Computed values

Compound; System; Theory; Remark; Dissociation energy at 0 K [eV]
gas-phase dissociation In(OMe)2⁺ → In(OMe)⁺ + OCH3; -; ωB97M-V//ωB97X-D3(BJ); not checked against measurements; 1.89
gas-phase dissociation ZnCpCl⁻ (rearranged) → ZnCp + Cl⁻; -; ωB97M-V//ωB97X-D3(BJ); not checked against measurements; 1.42
gas-phase dissociation Mo(PhEt)(CO)3⁺ → Mo(PhEt)(CO)2⁺ + CO; PhEt: ethylbenzene; ωB97M-V//ωB97X-D3(BJ); "not checked against measurements; far from the other functionals"; 1.73
gas-phase dissociation Si(SiMe3)F2⁻ → SiF2 + SiMe3⁻; -; ωB97M-V//ωB97X-D3(BJ); not checked against measurements; 1.98
gas-phase dissociation TiCp2⁺ → TiCp⁺ + Cp; -; ωB97M-V//ωB97X-D3(BJ); not checked against measurements; 4.45
gas-phase dissociation SiH3Et⁺ → SiH3 + C2H5⁺; -; ωB97M-V//ωB97X-D3(BJ); not checked against measurements; 1.89
the gas-phase dissociation YHEt2⁻ (rearranged) → YHEt⁻ + C2H5; -; ωB97M-V//ωB97X-D3(BJ); not checked against measurements; 2.43
the gas-phase dissociation InMe3(NCMe)⁻ → InMe2(NCMe)⁻ (as loosely held pieces) + CH3; NCMe: acetonitrile; ωB97M-V//ωB97X-D3(BJ); not checked against measurements; 1.66
gas-phase dissociation SnEt⁻ → Sn⁻ + C2H5; -; ωB97M-V//ωB97X-D3(BJ); not checked against measurements; 1.80
gas-phase Cl-loss channel [RuOCl3]⁺ → [RuOCl2]⁺ + Cl; -; ωB97M-V//ωB97X-D3(BJ); not checked against measurements; 2.13
separation of the isolated, weakly bound cluster anion ClCO⁻ into CCl and O⁻; -; ωB97M-V//ωB97X-D3(BJ); not checked against measurements; 9.21
gas-phase bond cleavage in MoH2F3⁻ yielding MoH2F2 + F⁻; -; ωB97M-V//ωB97X-D3(BJ); "not checked against measurements; a ground state's spin is unsure"; 3.20
gas-phase dissociation SiMe(OMe)2⁺ → Si(OMe)2⁺ + CH3; -; ωB97M-V//ωB97X-D3(BJ); not checked against measurements; 4.36
gas-phase dissociation GaMeI2⁻ → GaMeI + I⁻; -; ωB97M-V//ωB97X-D3(BJ); not checked against measurements; 1.53
CF2Br⁻ + Br dissociation channel of isolated CF2Br2⁻; -; ωB97M-V//ωB97X-D3(BJ); not checked against measurements; 1.53
gas-phase bond cleavage in Mo(O)HCl⁻ yielding MoHCl + O⁻; -; ωB97M-V//ωB97X-D3(BJ); "not checked against measurements; unsure, as CCSD(T) disagrees"; 6.84
gas-phase Ni⁻ formation from Ni(OAc)⁻ by OAc elimination; -; ωB97M-V//ωB97X-D3(BJ); "not checked against measurements; a ground state's spin is unsure"; 3.76
gas-phase dissociation SiMe2(OH)⁺ → SiMe2⁺ + OH; -; ωB97M-V//ωB97X-D3(BJ); not checked against measurements; 5.90
gas-phase dissociation AlH2Me⁺ → AlHMe + H⁺; -; ωB97M-V//ωB97X-D3(BJ); not checked against measurements; 7.58
the gas-phase dissociation Mo(SiMe3)F5⁻ (in loosely held pieces) → MoF5 + SiMe3⁻; -; ωB97M-V//ωB97X-D3(BJ); "not checked against measurements; spin-contaminated; lacks the spin-orbit correction"; 4.53
the gas-phase dissociation Zr(O)H⁺ → ZrH⁺ + O; -; ωB97M-V//ωB97X-D3(BJ); "not checked against measurements; unsure, as CCSD(T) disagrees"; 7.36
gas-phase dissociation BMe(OEt)⁻ → BMe + OEt⁻; -; ωB97M-V//ωB97X-D3(BJ); not checked against measurements; 3.16
the gas-phase dissociation B(OiPr)2⁺ → B(OiPr)⁺ + OiPr; -; ωB97M-V//ωB97X-D3(BJ); not checked against measurements; 6.80
gas-phase O-loss channel [CrO2Cl]⁺ → [CrOCl]⁺ + O; -; ωB97M-V//ωB97X-D3(BJ); "not checked against measurements; unsure, as CCSD(T) disagrees; the double hybrid and the other functionals disagree; a ground state's spin is unsure"; 2.65
the gas-phase dissociation GeCl4(PMe3)⁺ (in loosely held pieces) → GeCl4⁺ + PMe3; -; ωB97M-V//ωB97X-D3(BJ); not checked against measurements; 4.26
gas-phase release of a singly charged oxygen cation from P(O)H⁺ to form PH; -; ωB97M-V//ωB97X-D3(BJ); "not checked against measurements; unsure, as CCSD(T) disagrees"; 9.43
gas-phase dissociation MoO2(Me-amd)⁺ → MoO2⁺ + Me-amd; Me-amd: N,N'-dimethylacetamidinato; ωB97M-V//ωB97X-D3(BJ); not checked against measurements; 6.33
gas-phase dissociation TaO(OMe)⁺ → TaO⁺ + OCH3; -; ωB97M-V//ωB97X-D3(BJ); not checked against measurements; 5.26
gas-phase release of a singly charged fluorine cation from BF(NH3)⁺ to form B(NH3); -; ωB97M-V//ωB97X-D3(BJ); not checked against measurements; 17.60
gas-phase dissociation ReO2(NMe2)⁻ → ReO2⁻ + NMe2; -; ωB97M-V//ωB97X-D3(BJ); not checked against measurements; 3.25
gas-phase bond cleavage in AsCl3⁻ yielding AsCl2 + Cl⁻; -; ωB97M-V//ωB97X-D3(BJ); not checked against measurements; 1.33
gas-phase dissociation ZrCp2⁻ → ZrCp⁻ + Cp; -; ωB97M-V//ωB97X-D3(BJ); "not checked against measurements; spin-contaminated"; 4.55